Simulation summary

formula	symmetry	method	remark	top zone-centre optical mode [1/cm]
Ti2VIr3	P4/mmm	PBEsol	without LO-TO splitting	291
VP2S6	R3	rVV10	without LO-TO splitting	538
CaP4	P2_1/c	PET-OMAD-S+D3(BJ) (machine-learned potential)	without LO-TO splitting	476
BaSrCl4	R-3m	PBEsol	without LO-TO splitting	176
Ru5RhPt2	P3m1	PBEsol	without LO-TO splitting	279
LaPdGe2	Cmcm	PBEsol	without LO-TO splitting	243
La4SnSe3	I4/mmm	PBEsol	without LO-TO splitting	178
Cs2Ga3	I4/mmm	PBEsol	without LO-TO splitting	257
Y3Cu2Zn4	C2/m	MACE-MPA-0 (machine-learned potential)	without LO-TO splitting	172
ScAg2InO4	P-3m1	PBEsol	without LO-TO splitting	658
Cs2PbF6	P-3m1	PBEsol	without LO-TO splitting	483
Fe2Pd3Au	P4/mmm	PBEsol	without LO-TO splitting	256
V2MoO6	P4_2/mnm	PBEsol	without LO-TO splitting	742
Hg2Zn3Te5	Cm	SevenNet-l3i5 (machine-learned potential)	without LO-TO splitting	170
V7Mo2	C2/m	PBEsol	without LO-TO splitting	282
Mg2SeI2	P-3m1	SevenNet-l3i5+D3(BJ) (machine-learned potential)	without LO-TO splitting	254
BaZn2InSn	P4/nmm	PET-OMAD-S (machine-learned potential)	without LO-TO splitting	174
ScCu3Ga2	P6_3/mmc	PBEsol	without LO-TO splitting	237
ZrTi3C2S2	P3m1	r2SCAN	without LO-TO splitting	596
Sn2MnTe4	C2/m	MACE-MPA-0 (machine-learned potential)	without LO-TO splitting	161
HfTi2C2	R-3m	PBEsol	without LO-TO splitting	613
Mg2Zn2Al	P4/mbm	PET-OMAD-S (machine-learned potential)	without LO-TO splitting	270
NaCrF6	Fm-3m	SevenNet-l3i5 (machine-learned potential)	without LO-TO splitting	609
LaAg3Sb2	P-3m1	PET-OMat-S (machine-learned potential)	without LO-TO splitting	135